Simulation summary

[derived from HSE06, and from the study of doping limits (r2SCAN+rVV10, against HSE06's band edges)] CdHg₂Na₂S₄ [Pbcn]: energy difference between the n-type and p-type doping limits = 1.19 eV
[derived from HSE06, and from the study of doping limits (r2SCAN, against HSE06's band edges)] Hg35CdO35(O3) [P1]: energy difference between the n-type and p-type doping limits = 0.40 eV
[derived from HSE06, and from the study of doping limits (r2SCAN, against HSE06's band edges)] Li₂MgSeSiTe₃ [Pc]: energy difference between the n-type and p-type doping limits = 0.75 eV
[derived from HSE06, and from the study of doping limits (r2SCAN+rVV10, against HSE06's band edges)] ScSbSi2Se6 [R3]: energy difference between the n-type and p-type doping limits = 1.09 eV
[derived from HSE06, and from the study of doping limits (r2SCAN+rVV10, against HSE06's band edges)] Ga₂MgTe₄ [I4̄]: energy difference between the n-type and p-type doping limits = 0.81 eV
[derived from HSE06, and from the study of doping limits (r2SCAN, against HSE06's band edges)] ordered Li₂MgGe₀.₅Si₁.₅Te₂S₄ [P1]: energy difference between the n-type and p-type doping limits = 0.52 eV
[derived from HSE06, and from the study of doping limits (r2SCAN, against HSE06's band edges)] NiO₄Zn₂ [P4₁22]: energy difference between the n-type and p-type doping limits = 0.90 eV
[derived from HSE06, and from the study of doping limits (r2SCAN, against HSE06's band edges)] Cs₂S₈Sn₂Zn₃ [C2]: energy difference between the n-type and p-type doping limits = 0.28 eV
[derived from HSE06, and from the study of doping limits (r2SCAN, against HSE06's band edges)] Cd₂O₁₂PdPtSm₄ [P1̄]: energy difference between the n-type and p-type doping limits = 0.88 eV
[derived from HSE06, and from the study of doping limits (r2SCAN, against HSE06's band edges)] ordered Mg₀.₇₅Zn₀.₂₅In₀.₂₅Ga₁.₇₅Te₄ [P4̄]: energy difference between the n-type and p-type doping limits = 0.61 eV
[derived from HSE06, and from the study of doping limits (r2SCAN+rVV10, against HSE06's band edges)] zinc titanium nitride [P2₁]: energy difference between the n-type and p-type doping limits = 0.67 eV
[derived from HSE06, and from the study of doping limits (r2SCAN, against HSE06's band edges)] Tl2Ca2O5 [Cmc21]: energy difference between the n-type and p-type doping limits = 0.69 eV
[derived from HSE06, and from the study of doping limits (r2SCAN+rVV10, against HSE06's band edges)] ordered Hg₀.₇₅Zn₀.₂₅Se [I4̄2m]: energy difference between the n-type and p-type doping limits = 1.25 eV
[derived from HSE06, and from the study of doping limits (r2SCAN, against HSE06's band edges)] GeLi₂Se₃ [Cmc2₁]: energy difference between the n-type and p-type doping limits = 1.69 eV
[derived from HSE06, and from the study of doping limits (r2SCAN, against HSE06's band edges)] wurtzite-kesterite Ag₂S₄SiZn: energy difference between the n-type and p-type doping limits = 1.49 eV
[derived from HSE06, and from the study of doping limits (r2SCAN+rVV10, against HSE06's band edges)] Ge8Te7Se [R3m]: energy difference between the n-type and p-type doping limits = 0.56 eV
[derived from HSE06, and from the study of doping limits (r2SCAN+rVV10, against HSE06's band edges)] SrLaInSeS3 [Pmc21]: energy difference between the n-type and p-type doping limits = 0.76 eV
[derived from HSE06, and from the study of doping limits (r2SCAN+rVV10, against HSE06's band edges)] InMg₂NaTe₄ [Pmn2₁]: energy difference between the n-type and p-type doping limits = 0.86 eV
[derived from HSE06, and from the study of doping limits (r2SCAN+rVV10, against HSE06's band edges)] Al₄Ca₄PrTb₃Te₁₆ [P1]: energy difference between the n-type and p-type doping limits = -0.02 eV
[derived from HSE06, and from the study of doping limits (r2SCAN+rVV10, against HSE06's band edges)] IMg₈SbTe₆ [Pmn2₁]: energy difference between the n-type and p-type doping limits = 0.55 eV
[derived from HSE06, and from the study of doping limits (r2SCAN, against HSE06's band edges)] ordered Na₀.₅Li₀.₅Hg₀.₅Zn₀.₅GaS₃ [C2]: energy difference between the n-type and p-type doping limits = 0.56 eV
[derived from HSE06, and from the study of doping limits (r2SCAN, against HSE06's band edges)] Ca₃Si₂Te₆ [P3̄1c]: energy difference between the n-type and p-type doping limits = 1.01 eV
[derived from HSE06, and from the study of doping limits (r2SCAN+rVV10, against HSE06's band edges)] InLiSe₃SiTe [P1]: energy difference between the n-type and p-type doping limits = 0.73 eV
[derived from HSE06, and from the study of doping limits (r2SCAN, against HSE06's band edges)] In₆Li₆Mg₆SeTe₁₇ [P1]: energy difference between the n-type and p-type doping limits = 0.62 eV
[derived from HSE06, and from the study of doping limits (r2SCAN+rVV10, against HSE06's band edges)] Al₄Li₂MgTe₈ [P4̄]: energy difference between the n-type and p-type doping limits = 0.31 eV
[derived from HSE06, and from the study of doping limits (r2SCAN+rVV10, against HSE06's band edges)] Al₃SbTe₃ [Cm]: energy difference between the n-type and p-type doping limits = 0.73 eV
[derived from HSE06, and from the study of doping limits (r2SCAN, against HSE06's band edges)] Al₂Ga₄Mg₃Te₁₂ [C2]: energy difference between the n-type and p-type doping limits = 0.88 eV
[derived from HSE06, and from the study of doping limits (r2SCAN, against HSE06's band edges)] InLiMg₁₄S₁₅Se [P4mm]: energy difference between the n-type and p-type doping limits = 0.49 eV
[derived from HSE06, and from the study of doping limits (r2SCAN+rVV10, against HSE06's band edges)] CaInMgSe₈Y₃ [Pmc2₁]: energy difference between the n-type and p-type doping limits = 0.76 eV
[derived from HSE06, and from the study of doping limits (r2SCAN, against HSE06's band edges)] AgAl₂LiO₈Zn₄ [Pm]: energy difference between the n-type and p-type doping limits = 0.29 eV
[derived from HSE06, and from the study of doping limits (r2SCAN, against HSE06's band edges)] Cu4In3Si4BS16 [P-4]: energy difference between the n-type and p-type doping limits = 0.00 eV
[derived from HSE06, and from the study of doping limits (r2SCAN, against HSE06's band edges)] NaAgMgZnGa2S6 [C2]: energy difference between the n-type and p-type doping limits = 0.63 eV